Simulation summary

Within DD-PBE0 on HSE06 geometries, the germanium-hafnium pair (Ge(Al)–Hf(Al)) in α-aluminum oxide (R-3c) (charge +1, spin 1/2, about C3 symmetry, nucleus: Al with 6 O at 1.83 to 2.05 Å, 2.92 Å from the atom with the most spin, mean of 3 alike) (remark: this charge is never the stable one; the sign means little, as η is near 1) is found to have a ²⁷Al nuclear quadrupole coupling constant (NQCC) of 3.46 MHz. The boron-hydrogen pair (B(Al)–H(i)) in w-aluminum nitride (charge 0, spin 1/2, about Cs symmetry, nucleus: Al with 4 N at 1.87 to 1.90 Å, 4.78 Å from the atom with the most spin, mean of 2 alike) was studied in DD-PBE0 on HSE06 geometries (remark: this charge is never the stable one), where its ²⁷Al nuclear quadrupole coupling constant (NQCC) equals 2.12 MHz and its Voronoi spin population of the atom equals 0.004 electrons.